Simulation summary

## FeSI (I212121, orthorhombic)
r2SCAN results
max. AM spin splitting: 0.79 eV
mean altermagnetic spin-splitting energy ⟨ΔE⟩: 0.124 eV
E(lowest non-altermagnetic order) − E(lowest altermagnetic order): 33.0 meV per magnetic atom

## FeBi4Se4 (P-3m1, trigonal)
r2SCAN results
calculated band gap: 0.00 eV

## HgK4O3 (C2/m, monoclinic)
r2SCAN results
ρ: 3.80 g cm⁻³
formation energy with respect to competing phases: 50 meV/atom
cohesive energy (E_coh): 2.68 eV per atom

## Ba2CrSbO6 (R3m)
r2SCAN results
ρ: 6.52 g cm⁻³
formation energy with respect to competing phases: -17 meV/atom
cohesive energy (E_coh): 5.22 eV per atom

## MgSO4 (I-4, tetragonal)
r2SCAN results
optical dielectric constant calculated with r2SCAN: 1.94

## CrMo2Si6 (I4/mmm, tetragonal)
r2SCAN results
shear modulus G: 193.3 GPa
modulus of elasticity: 447 GPa

## VO2 (P-31m)
r2SCAN results
maximum local magnetic moment: 1.03 μB
saturation magnetisation μ_0M_s: 0.41 T
Fermi-level spin polarization magnitude: 100 %
magnetic energy difference ΔE = E_other − E_FM (lowest-energy other order): 61 meV per magnetic atom

## Cu2Ca3O4Cl2 (I4/mmm, tetragonal)
r2SCAN results
calculated E_g (direct): 1.31 eV